Relaxed structures from a DFT study of Mg on Al's site next to Sr on La's site in LaAlO3 (R-3c)

They can include metastable forms and reference structures, such as a clean host or a free molecule. Learned potentials proposed many of the starting structures, and made any amorphous part.

A periodic cell (Al31La31MgO96Sr), relaxed in HSE06:
160
Lattice="0 0 -13.0697 0 -12.3752 4.3566 -10.7172 6.1876 4.3566" pbc="T T T"
La -2.658 1.529 -11.974
Al -2.68 -1.544 -10.888
Al -5.376 3.094 -10.866
O -0.184 -4.656 -9.783
La -2.674 -4.621 -9.798
O -1.302 -2.225 -9.793
O -2.864 0.008 -9.808
Sr -0.054 0.005 -9.819
Al -2.679 -7.72 -8.706
Al -5.357 -3.092 -8.709
Al -0.019 -3.096 -8.702
O -4.086 -4.031 -7.656
O -7.774 3.107 -7.67
O -9.474 5.146 -7.687
O -1.431 -8.651 -7.64
O -2.453 -6.178 -7.647
O -6.748 -3.741 -7.571
O -1.418 -3.723 -7.604
O -5.156 -1.559 -7.603
La -2.657 -1.539 -7.641
O -6.773 0.613 -7.64
O -1.454 0.64 -7.597
O -4.1 0.916 -7.615
O -9.444 0.962 -7.594
La -5.299 3.042 -7.609
O -4.117 -8.299 -7.547
Al -2.66 -4.642 -6.553
Al -0.003 -0.021 -6.559
Al -0.024 -9.276 -6.541
Al -10.71 0.01 -6.536
Al -5.352 -0.007 -6.535
Al -8.153 4.42 -6.531
O -1.309 -10.137 -5.451
La -2.633 -7.774 -5.461
O -0.191 -7.702 -5.473
O -3.902 -5.609 -5.531
O -8.216 -3.081 -5.458
La -5.35 -3.055 -5.457
La -0.005 -3.091 -5.453
O -6.627 -0.909 -5.468
O -3.969 -9.893 -5.414
O -1.249 -5.242 -5.432
O -2.878 -3.102 -5.447
O -1.261 -0.923 -5.446
O -9.292 -0.614 -5.448
O -3.94 -0.625 -5.43
La -8.019 1.501 -5.413
O -5.533 1.532 -5.438
O -9.317 3.696 -5.416
O -5.657 -7.726 -5.281
O -6.649 -5.304 -5.338
Al -2.673 -10.83 -4.359
Al -0.003 -6.187 -4.357
Al -5.223 -6.102 -4.443
Al -8.037 -1.512 -4.373
Al -2.676 -1.545 -4.361
Al -5.358 3.085 -4.349
O -2.532 -9.265 -3.268
O -1.46 -6.805 -3.278
O -10.573 -4.629 -3.303
O -5.111 -4.611 -3.348
La -2.641 -4.618 -3.259
La -8.126 -4.432 -3.316
O -1.413 -2.485 -3.292
O -6.758 -2.423 -3.302
O -9.461 -2.162 -3.299
O -4.086 -2.146 -3.252
La -10.711 0.007 -3.267
O -7.855 0.011 -3.275
La -5.346 0.002 -3.253
O -2.484 0.002 -3.27
O -9.448 2.157 -3.268
O -4.085 2.155 -3.28
O -4.204 -7.082 -3.229
O -6.76 2.457 -3.228
O -10.556 4.582 -3.214
La -8.042 4.605 -3.192
O -7.077 -6.495 -2.674
Al -2.684 -7.736 -2.174
Al -5.326 -3.088 -2.195
Al -0.001 -3.096 -2.18
Al -8.034 1.537 -2.164
Al -2.68 1.545 -2.178
O -7.94 -6.211 -1.498
La -2.664 -10.836 -1.09
O -0.163 -10.833 -1.095
O -3.944 -8.66 -1.097
O -6.658 -8.408 -1.058
O -1.26 -8.368 -1.089
O -2.826 -6.197 -1.074
La -0.008 -6.206 -1.096
O -6.514 -3.976 -1.147
O -1.245 -4.016 -1.09
O -9.331 -3.652 -1.141
O -3.895 -3.727 -1.106
La -8.029 -1.548 -1.058
O -5.522 -1.528 -1.083
La -2.681 -1.532 -1.087
O -0.196 -1.533 -1.131
O -9.284 0.622 -1.083
O -3.937 0.627 -1.101
O -6.619 0.924 -1.067
O -8.211 3.101 -1.087
La -5.349 3.077 -1.077
La -5.292 -6.155 -0.993
Mg -7.999 -4.593 -0.011
Al -2.666 -4.637 0.002
Al -5.353 0.013 0.008
Al -0.009 -0.014 0.006
La -0.005 -12.367 1.078
O -1.411 -9.895 1.102
O -5.132 -7.768 1.114
La -2.66 -7.739 1.098
O -6.736 -5.68 1.084
O -1.406 -5.548 1.084
O -9.473 -5.361 1.074
O -4.083 -5.266 1.105
La -10.695 -3.152 1.053
La -5.359 -3.078 1.079
O -2.524 -3.094 1.079
La -0.069 -3.11 1.08
O -9.481 -0.937 1.08
O -4.109 -0.915 1.089
O -6.774 -0.583 1.125
O -1.451 -0.646 1.053
O -10.537 1.536 1.105
La -8.04 1.546 1.098
O -5.15 1.576 1.074
O -6.781 3.726 1.113
O -9.447 4.013 1.107
O -7.817 -3.023 1.153
Al -5.351 -6.207 2.189
Al -8.042 -1.533 2.199
O -1.261 -7.129 3.234
La -8.054 -4.642 3.219
O -3.961 -2.464 3.249
O -6.625 2.128 3.231
La -8.108 4.642 3.221
O -1.268 -11.444 3.267
O -2.878 -9.275 3.284
La -0.025 -9.281 3.25
O -6.603 -7.136 3.289
O -9.289 -6.818 3.294
O -3.944 -6.797 3.302
O -5.565 -4.639 3.263
O -9.301 -2.474 3.265
O -6.628 -2.141 3.335
O -8.254 0 3.275
La -5.352 -0.007 3.266
O -9.299 2.482 3.283
Al -10.708 -3.092 4.345
Al -8.035 1.54 4.35
Al -8.033 -7.735 4.372
La -5.367 -6.172 5.405
O -9.449 -4.014 5.434
La -8.036 -1.557 5.435
O -10.528 -1.531 5.431
O -7.852 -6.188 5.463
Al -8.04 -4.646 6.537
O -9.311 -5.554 7.616

A periodic cell (Al31La31MgO96Sr, charge -2), relaxed in HSE06:
160
Lattice="0 0 -13.0697 0 -12.3752 4.3566 -10.7172 6.1876 4.3566" pbc="T T T"
Al 0 -0.001 -13.066
La -0.007 -3.071 -11.967
Al -2.67 -1.544 -10.89
O -0.187 -4.663 -9.785
La -2.674 -4.617 -9.806
O -1.278 -2.22 -9.81
La -5.35 0.002 -9.803
O -2.874 -0.002 -9.799
Al -5.358 -3.087 -8.71
Al -0.005 -3.087 -8.719
O -9.452 5.231 -7.682
La -2.655 -10.839 -7.607
O -1.446 -8.66 -7.631
O -2.487 -6.181 -7.632
La -0.001 -6.18 -7.626
O -4.11 -4.025 -7.62
O -6.787 -3.699 -7.615
O -1.436 -3.711 -7.617
O -5.159 -1.545 -7.618
La -2.66 -1.539 -7.641
O -6.804 0.603 -7.617
O -1.484 0.63 -7.568
O -4.135 0.946 -7.635
O -7.84 3.088 -7.634
Al -0.018 -9.273 -6.546
Al -8.037 -4.639 -6.533
Al -2.679 -4.64 -6.534
Al -5.355 -0.003 -6.536
Al -0.018 -0.003 -6.529
Al -8.045 4.629 -6.548
O -3.938 -9.898 -5.45
O -0.205 -7.697 -5.466
O -3.92 -5.588 -5.459
O -6.6 -5.261 -5.46
O -9.267 -0.611 -5.474
O -3.915 -0.608 -5.455
O -9.284 3.66 -5.462
O -1.289 -10.158 -5.446
La -2.674 -7.751 -5.446
La -8.039 -7.724 -5.44
O -5.538 -7.741 -5.447
O -1.246 -5.236 -5.442
La -10.71 -3.101 -5.439
O -8.217 -3.096 -5.444
La -5.365 -3.098 -5.446
O -2.875 -3.097 -5.44
O -1.243 -0.951 -5.435
O -6.595 -0.942 -5.444
La -8.035 1.548 -5.446
O -5.539 1.532 -5.437
Al -2.674 -10.827 -4.359
Al -5.354 -6.187 -4.364
Al -0.003 -6.182 -4.359
Al -8.04 -1.548 -4.36
Al -2.68 -1.546 -4.359
Al -5.357 3.089 -4.355
La -5.355 -9.273 -3.267
O -2.509 -9.271 -3.268
O -4.111 -7.116 -3.265
O -6.776 -6.81 -3.293
O -1.44 -6.789 -3.268
O -10.548 -4.616 -3.316
O -5.151 -4.627 -3.308
La -2.679 -4.643 -3.269
O -6.802 -2.473 -3.266
O -1.445 -2.487 -3.261
O -9.496 -2.128 -3.305
O -4.123 -2.139 -3.279
O -7.851 0.011 -3.28
La -5.364 0.002 -3.266
O -2.489 0.007 -3.275
O -4.119 2.15 -3.261
O -9.476 2.158 -3.261
O -6.799 2.493 -3.271
La -8.058 -4.657 -3.209
O -10.547 4.615 -3.241
Al -2.681 -7.733 -2.178
Al -5.343 -3.087 -2.192
Al 0 -3.093 -2.178
Al -8.037 1.554 -2.181
La -2.679 -10.827 -1.094
O -3.92 -8.677 -1.086
O -6.586 -8.382 -1.108
O -1.247 -8.35 -1.095
O -8.163 -6.269 -1.135
Sr -10.701 -6.178 -1.08
La -5.402 -6.176 -1.078
O -2.861 -6.192 -1.083
La -0.006 -6.194 -1.094
O -6.517 -4.008 -1.131
O -1.228 -4.038 -1.082
O -3.883 -3.696 -1.121
O -9.326 -3.627 -1.149
La -8.042 -1.568 -1.078
O -5.536 -1.533 -1.084
La -2.674 -1.539 -1.082
O -0.191 -1.546 -1.104
O -9.276 0.615 -1.086
O -3.918 0.61 -1.089
O -6.594 0.942 -1.101
La -10.708 3.101 -1.101
O -8.218 3.088 -1.079
La -5.359 3.094 -1.091
O -0.214 -10.845 -1.031
Al -0.004 -9.28 0.002
Mg -8.049 -4.644 -0.004
Al -2.677 -4.638 -0.005
Al -5.354 0.01 0.002
Al -8.035 4.64 0.001
O -1.441 -9.869 1.105
O -5.149 -7.752 1.096
La -8.057 -7.691 1.051
La -2.678 -7.727 1.086
O -1.437 -5.569 1.098
O -4.105 -5.245 1.084
La -10.703 -3.129 1.058
La -5.38 -3.101 1.075
O -2.503 -3.091 1.076
O -7.818 -3.005 1.126
O -9.485 -0.924 1.093
O -4.12 -0.929 1.098
O -6.788 -0.56 1.106
O -1.452 -0.629 1.052
O -10.532 1.552 1.089
La -8.044 1.556 1.087
O -5.156 1.565 1.074
O -6.801 3.701 1.104
O -9.475 4.028 1.088
O -6.74 -5.624 1.154
O -9.525 -5.246 1.189
Al -2.68 -10.825 2.18
Al -5.345 -6.196 2.191
Al -8.038 -1.528 2.188
Al -5.358 3.094 2.176
La -8.043 -4.645 3.222
O -1.247 -11.444 3.252
O -2.875 -9.283 3.274
O -6.578 -7.141 3.304
O -1.238 -7.135 3.261
O -9.282 -6.815 3.28
O -3.91 -6.793 3.261
O -5.535 -4.636 3.285
O -9.291 -2.487 3.272
O -3.934 -2.477 3.265
O -6.603 -2.132 3.297
O -8.243 0.001 3.277
O -6.603 2.145 3.264
O -9.275 2.489 3.259
Al -2.679 -7.731 4.353
Al -8.043 1.549 4.356
O -4.119 -8.329 5.444
La -10.711 -6.183 5.445
O -7.855 -6.183 5.443
La -5.362 -6.18 5.444
La -8.041 -1.555 5.444
O -10.532 -1.531 5.429
O -9.483 0.955 5.443
O -9.472 -4.013 5.458
Al -10.716 0.003 6.532
O -9.287 -5.574 7.611

A periodic cell (Al31La31MgO96Sr), relaxed in DD-r2SCAN (22.6% exact exchange):
160
Lattice="0 0 -13.0462 0 -12.3347 4.3487 -10.6821 6.1673 4.3487" pbc="T T T"
La -2.656 1.524 -11.954
Al -5.362 3.082 -10.849
La -2.669 -4.611 -9.784
O -0.151 -4.637 -9.772
O -1.319 -2.244 -9.775
O -2.833 0.006 -9.792
Sr -0.055 0.005 -9.804
Al -2.674 -7.697 -8.691
Al -0.022 -3.086 -8.69
Al -2.666 1.538 -8.704
O -7.785 3.1 -7.661
O -9.429 5.166 -7.674
O -1.408 -8.592 -7.631
O -2.487 -6.159 -7.635
La 0.001 -6.161 -7.612
O -4.056 -3.983 -7.645
O -6.71 -3.76 -7.559
O -1.395 -3.746 -7.593
O -5.18 -1.551 -7.597
La -2.65 -1.536 -7.631
O -6.732 0.645 -7.631
O -1.428 0.667 -7.594
O -9.394 0.926 -7.582
O -4.069 0.885 -7.599
La -5.287 3.027 -7.596
O -4.087 -8.305 -7.533
Al -0.006 -0.023 -6.552
Al -0.027 -9.25 -6.533
Al -2.656 -4.627 -6.545
Al -10.678 0.01 -6.527
Al -5.338 -0.007 -6.527
Al -8.135 4.41 -6.522
O -1.327 -10.083 -5.451
O -0.162 -7.684 -5.459
O -3.916 -5.557 -5.525
O -8.161 -3.072 -5.451
La -5.334 -3.045 -5.451
O -6.628 -0.876 -5.465
O -3.978 -9.892 -5.405
La -2.631 -7.744 -5.449
O -1.271 -5.26 -5.423
O -2.836 -3.092 -5.44
La -0.007 -3.083 -5.446
O -1.282 -0.887 -5.442
O -3.952 -0.658 -5.422
O -9.286 -0.644 -5.438
La -7.998 1.496 -5.406
O -5.482 1.526 -5.429
La -2.656 1.534 -5.44
O -9.311 3.719 -5.413
O -5.611 -7.703 -5.274
O -6.65 -5.318 -5.331
Al -0.007 -6.168 -4.353
Al -5.215 -6.08 -4.435
Al -8.015 -1.51 -4.368
Al -2.67 -1.54 -4.356
Al -5.343 3.074 -4.344
O -2.556 -9.236 -3.265
O -1.438 -6.813 -3.27
O -10.57 -4.612 -3.304
O -5.129 -4.597 -3.342
La -2.636 -4.602 -3.256
La -8.098 -4.431 -3.31
O -6.722 -2.391 -3.306
O -1.392 -2.446 -3.292
O -9.415 -2.179 -3.288
O -7.863 0.009 -3.272
La -5.331 0.003 -3.251
O -2.515 0.001 -3.267
O -9.398 2.181 -3.27
O -4.054 2.181 -3.279
O -4.171 -7.035 -3.232
O -4.055 -2.173 -3.246
O -6.72 2.417 -3.223
O -10.563 4.565 -3.211
La -8.019 4.595 -3.196
O -7.032 -6.499 -2.673
Al -2.677 -7.713 -2.173
Al -5.315 -3.078 -2.196
Al -0.005 -3.086 -2.178
Al -8.011 1.532 -2.164
Al -2.674 1.539 -2.176
O -7.884 -6.201 -1.49
O -6.527 -3.933 -1.16
O -0.128 -10.796 -1.102
O -3.954 -8.6 -1.1
O -6.661 -8.416 -1.058
O -1.28 -8.373 -1.086
O -2.788 -6.176 -1.077
La -0.008 -6.185 -1.097
O -1.268 -3.971 -1.096
O -9.325 -3.68 -1.141
O -3.913 -3.749 -1.097
La -8.007 -1.549 -1.064
O -5.475 -1.524 -1.088
La -2.677 -1.528 -1.087
O -0.167 -1.53 -1.129
O -9.281 0.649 -1.091
O -3.949 0.655 -1.105
O -6.622 0.889 -1.064
O -8.155 3.089 -1.088
La -5.336 3.068 -1.078
La -5.264 -6.13 -0.993
Mg -7.979 -4.582 -0.016
Al -2.657 -4.621 0.001
Al -5.339 0.01 0.004
Al -0.013 -0.012 0.004
Al -8.011 4.624 0.011
La -10.658 -3.142 1.047
La -0.009 -12.328 1.074
O -1.388 -9.897 1.098
O -5.156 -7.741 1.107
La -2.656 -7.717 1.094
O -6.69 -5.62 1.075
O -1.382 -5.501 1.074
O -9.418 -5.387 1.07
O -4.044 -5.282 1.109
La -5.351 -3.072 1.075
O -2.545 -3.084 1.075
La -0.07 -3.095 1.075
O -7.838 -3.018 1.146
O -9.431 -0.898 1.074
O -4.079 -0.887 1.079
O -1.431 -0.671 1.054
O -6.736 -0.618 1.12
O -10.539 1.533 1.098
La -8.017 1.537 1.09
O -5.171 1.567 1.071
O -6.739 3.745 1.102
O -9.399 3.968 1.106
Al -5.335 -6.187 2.184
Al -8.02 -1.529 2.191
Al -2.675 -1.539 2.174
La -0.028 -9.25 3.243
O -1.281 -7.072 3.225
La -8.028 -4.628 3.212
O -3.97 -2.429 3.236
O -6.628 2.153 3.219
La -8.082 4.626 3.213
O -1.287 -11.439 3.26
O -2.837 -9.246 3.276
O -6.61 -7.08 3.272
O -9.285 -6.829 3.29
O -3.956 -6.813 3.296
O -5.512 -4.627 3.257
O -9.295 -2.431 3.254
O -6.629 -2.172 3.322
O -8.193 -0.001 3.267
La -5.34 -0.008 3.257
O -9.294 2.443 3.279
Al -10.676 -3.083 4.333
Al -5.342 -3.083 4.349
Al -8.011 1.536 4.338
O -7.861 -6.168 5.448
La -5.353 -6.155 5.395
O -9.4 -3.972 5.416
La -8.014 -1.551 5.423
O -10.531 -1.528 5.42
Al -8.018 -4.63 6.522
O -9.302 -5.508 7.594

A periodic cell (Al31La31MgO96Sr, charge -2), relaxed in DD-r2SCAN (22.6% exact exchange):
160
Lattice="0 0 -13.0462 0 -12.3347 4.3487 -10.6821 6.1673 4.3487" pbc="T T T"
Al -0.002 -0.003 -13.04
La -0.007 -3.062 -11.944
La -2.648 1.529 -11.941
Al -2.662 -1.54 -10.869
La -2.667 -4.607 -9.787
O -0.154 -4.647 -9.769
O -1.288 -2.238 -9.791
La -5.334 -0.001 -9.785
O -2.838 -0.004 -9.78
Al -5.341 -3.08 -8.693
Al -0.006 -3.078 -8.702
Al -2.666 1.539 -8.699
O -9.408 5.243 -7.662
O -1.424 -8.604 -7.615
O -2.516 -6.163 -7.617
La -0.002 -6.163 -7.61
O -4.082 -3.984 -7.603
O -6.751 -3.718 -7.601
O -1.416 -3.73 -7.604
O -5.179 -1.541 -7.605
La -2.652 -1.535 -7.627
O -6.764 0.631 -7.603
O -1.461 0.652 -7.558
O -4.103 0.911 -7.618
O -7.852 3.077 -7.619
Al -0.019 -9.247 -6.533
Al -8.013 -4.626 -6.52
Al -2.672 -4.626 -6.522
Al -5.339 -0.004 -6.524
Al -0.019 -0.006 -6.517
Al -8.021 4.612 -6.534
O -0.172 -7.677 -5.451
O -9.257 -0.639 -5.459
O -1.302 -10.103 -5.437
O -3.942 -9.896 -5.438
La -8.014 -7.702 -5.43
O -5.488 -7.716 -5.438
La -2.667 -7.725 -5.433
O -3.926 -5.54 -5.446
O -6.597 -5.273 -5.447
O -1.26 -5.253 -5.433
La -10.678 -3.092 -5.429
O -8.16 -3.087 -5.433
La -5.348 -3.089 -5.435
O -2.831 -3.088 -5.429
O -6.594 -0.911 -5.435
O -1.258 -0.919 -5.424
O -3.922 -0.638 -5.443
La -8.011 1.542 -5.433
O -5.488 1.526 -5.426
La -2.671 1.542 -5.441
O -9.269 3.675 -5.448
Al -5.339 -6.169 -4.355
Al -8.014 -1.544 -4.351
Al -2.673 -1.543 -4.35
Al -0.004 -6.165 -4.35
Al -5.341 3.078 -4.347
La -5.339 -9.246 -3.26
O -2.534 -9.244 -3.261
O -4.082 -7.066 -3.258
O -6.739 -6.821 -3.286
O -1.42 -6.797 -3.262
O -10.549 -4.603 -3.308
O -5.171 -4.617 -3.296
La -2.672 -4.631 -3.261
O -1.423 -2.451 -3.254
O -6.761 -2.437 -3.263
O -9.446 -2.152 -3.294
O -4.092 -2.165 -3.271
O -7.859 0.008 -3.271
La -5.347 -0.001 -3.259
O -2.517 0.004 -3.268
O -9.43 2.176 -3.255
O -4.089 2.171 -3.253
O -6.76 2.453 -3.264
La -8.034 -4.644 -3.203
O -10.548 4.597 -3.234
Al -2.673 -7.71 -2.173
Al -5.328 -3.078 -2.187
Al -0.001 -3.085 -2.172
Al -8.012 1.547 -2.176
Al -2.672 1.542 -2.171
O -3.924 -8.622 -1.083
O -6.583 -8.385 -1.105
O -1.261 -8.352 -1.091
Sr -10.666 -6.158 -1.078
O -8.105 -6.249 -1.133
La -5.386 -6.156 -1.076
O -2.818 -6.173 -1.081
La -0.007 -6.174 -1.09
O -6.519 -3.965 -1.129
O -1.243 -3.997 -1.08
O -3.893 -3.716 -1.114
O -9.313 -3.648 -1.146
La -8.017 -1.57 -1.076
O -5.485 -1.529 -1.084
La -2.668 -1.537 -1.078
O -0.158 -1.543 -1.099
O -9.265 0.639 -1.083
O -3.924 0.635 -1.086
O -6.591 0.909 -1.097
La -10.676 3.088 -1.096
O -8.161 3.076 -1.077
La -5.343 3.082 -1.088
O -0.179 -10.809 -1.035
Al -0.006 -9.252 0.003
Mg -8.024 -4.632 -0.003
Al -2.669 -4.625 -0.003
Al -5.338 0.007 0.003
Al -8.011 4.622 0.002
O -1.422 -9.87 1.101
La -8.033 -7.664 1.052
O -5.169 -7.727 1.093
La -2.672 -7.705 1.084
O -1.415 -5.525 1.096
O -4.073 -5.26 1.086
La -10.665 -3.125 1.057
La -5.367 -3.096 1.075
O -2.527 -3.083 1.077
O -7.834 -3 1.127
O -9.438 -0.891 1.094
O -4.09 -0.9 1.096
O -1.431 -0.656 1.053
O -6.751 -0.594 1.102
O -10.533 1.545 1.087
La -8.018 1.546 1.085
O -5.176 1.556 1.076
O -6.762 3.716 1.101
O -9.427 3.984 1.089
O -6.7 -5.573 1.152
O -9.476 -5.267 1.184
Al -5.329 -6.178 2.188
Al 0 -6.166 2.173
Al -8.014 -1.526 2.185
Al -5.341 3.082 2.173
O -1.26 -11.438 3.247
La -8.018 -4.631 3.219
O -2.831 -9.255 3.269
O -6.579 -7.091 3.294
O -1.254 -7.082 3.257
O -9.272 -6.824 3.278
O -3.918 -6.806 3.257
O -5.483 -4.625 3.282
O -9.278 -2.449 3.27
O -3.938 -2.443 3.261
O -6.598 -2.16 3.288
O -8.18 0 3.272
O -6.6 2.168 3.26
O -9.264 2.448 3.255
Al -2.671 -7.709 4.347
Al -8.017 1.542 4.35
O -4.089 -8.336 5.435
La -10.678 -6.166 5.437
O -7.863 -6.166 5.435
La -5.345 -6.163 5.436
O -9.426 -3.976 5.448
La -8.015 -1.551 5.436
O -10.533 -1.531 5.424
O -9.434 0.917 5.434
O -9.274 -5.53 7.6

A periodic cell (Al31La31MgO96Sr), relaxed in r2SCAN:
160
Lattice="0 0 -13.1111 0 -12.3986 4.3704 -10.7375 6.1993 4.3704" pbc="T T T"
La -2.669 1.531 -12.014
Al -5.39 3.097 -10.903
Sr -0.055 0.004 -9.854
O -0.164 -4.661 -9.821
La -2.682 -4.633 -9.833
O -1.32 -2.244 -9.823
O -2.856 0.008 -9.843
Al -2.688 -7.736 -8.735
Al -0.022 -3.102 -8.733
Al -2.681 1.546 -8.747
O -1.423 -8.65 -7.671
O -2.485 -6.193 -7.671
O -4.083 -4.018 -7.686
La -2.665 -1.544 -7.669
O -6.774 0.634 -7.67
O -7.815 3.112 -7.695
O -9.487 5.178 -7.714
O -4.115 -8.338 -7.572
O -6.75 -3.771 -7.597
O -1.409 -3.755 -7.631
O -5.192 -1.562 -7.631
O -1.443 0.658 -7.632
O -9.45 0.94 -7.621
O -4.097 0.899 -7.639
La -5.315 3.045 -7.634
Al -0.028 -9.297 -6.566
Al -2.669 -4.652 -6.577
Al -10.733 0.009 -6.56
Al -5.365 -0.007 -6.559
Al -0.006 -0.024 -6.584
Al -8.174 4.433 -6.554
O -3.929 -5.596 -5.552
O -1.326 -10.143 -5.475
La -2.644 -7.786 -5.478
O -0.175 -7.72 -5.491
O -8.214 -3.087 -5.48
La -5.362 -3.061 -5.478
O -2.864 -3.107 -5.47
La -0.007 -3.099 -5.474
O -6.656 -0.891 -5.491
O -1.281 -0.902 -5.468
O -9.327 -0.635 -5.465
O -5.524 1.535 -5.459
La -2.671 1.541 -5.468
O -3.993 -9.932 -5.432
O -6.679 -5.334 -5.356
O -1.27 -5.274 -5.448
O -3.965 -0.648 -5.447
La -8.04 1.505 -5.433
O -9.354 3.729 -5.438
O -5.65 -7.741 -5.303
Al -5.24 -6.112 -4.458
Al -0.007 -6.2 -4.374
Al -8.056 -1.517 -4.389
Al -2.684 -1.548 -4.377
Al -5.371 3.09 -4.366
O -5.144 -4.621 -3.358
O -2.559 -9.285 -3.28
O -1.453 -6.84 -3.288
O -10.612 -4.639 -3.315
La -2.65 -4.627 -3.272
La -8.14 -4.452 -3.326
O -1.406 -2.472 -3.31
O -6.763 -2.414 -3.321
O -9.471 -2.183 -3.307
O -4.083 -2.174 -3.264
La -10.736 0.006 -3.28
O -7.893 0.008 -3.286
La -5.359 0.003 -3.267
O -2.514 -0.001 -3.281
O -9.454 2.18 -3.286
O -4.081 2.178 -3.297
O -4.2 -7.081 -3.248
O -6.761 2.439 -3.24
O -10.604 4.588 -3.226
La -8.059 4.618 -3.212
O -7.067 -6.532 -2.705
Al -2.691 -7.753 -2.183
Al -5.341 -3.093 -2.207
Al -0.005 -3.102 -2.189
Al -8.052 1.54 -2.175
Al -2.688 1.547 -2.187
O -7.947 -6.229 -1.491
O -6.55 -3.964 -1.162
O -0.14 -10.851 -1.11
O -3.968 -8.655 -1.105
O -6.688 -8.448 -1.061
O -1.28 -8.404 -1.091
O -2.815 -6.207 -1.083
La -0.009 -6.217 -1.102
O -1.267 -4.002 -1.1
O -3.924 -3.755 -1.104
O -9.367 -3.684 -1.145
La -8.049 -1.555 -1.068
O -5.516 -1.531 -1.094
La -2.69 -1.536 -1.092
O -0.181 -1.535 -1.139
O -9.321 0.643 -1.094
O -3.962 0.649 -1.109
O -6.65 0.905 -1.069
O -8.208 3.106 -1.095
La -5.364 3.084 -1.083
La -5.3 -6.164 -1.001
Mg -8.018 -4.604 -0.015
Al -2.673 -4.646 0
Al -5.367 0.011 0.004
Al -0.013 -0.013 0.004
Al -8.052 4.649 0.011
La -0.009 -12.392 1.079
O -1.402 -9.939 1.102
O -5.169 -7.784 1.115
La -2.669 -7.756 1.098
O -6.734 -5.665 1.081
O -1.397 -5.542 1.079
O -9.476 -5.403 1.07
O -4.075 -5.299 1.111
La -10.715 -3.158 1.053
La -5.377 -3.087 1.08
O -2.549 -3.101 1.082
La -0.07 -3.114 1.08
O -9.487 -0.918 1.078
O -4.107 -0.902 1.084
O -1.445 -0.665 1.058
O -6.777 -0.61 1.126
O -10.581 1.538 1.107
La -8.058 1.547 1.097
O -5.186 1.575 1.077
O -6.781 3.752 1.109
O -9.454 3.998 1.11
O -7.863 -3.033 1.156
Al -5.363 -6.219 2.194
Al -8.062 -1.537 2.203
Al -2.689 -1.547 2.185
O -1.28 -7.12 3.241
La -8.07 -4.652 3.228
O -6.655 2.154 3.238
La -8.123 4.651 3.232
O -1.287 -11.485 3.278
O -2.866 -9.292 3.289
La -0.028 -9.299 3.259
O -6.635 -7.127 3.291
O -9.325 -6.851 3.305
O -3.969 -6.833 3.313
O -5.555 -4.648 3.27
O -9.337 -2.454 3.271
O -3.985 -2.45 3.254
O -6.657 -2.169 3.343
O -8.25 0.002 3.281
La -5.367 -0.008 3.273
O -9.335 2.469 3.296
Al -10.731 -3.099 4.355
Al -5.37 -3.099 4.371
Al -8.053 1.544 4.36
La -5.381 -6.186 5.421
O -9.455 -4.004 5.443
O -10.573 -1.537 5.449
O -7.89 -6.201 5.477
La -8.056 -1.559 5.45
Al -8.06 -4.655 6.554
O -9.345 -5.546 7.634
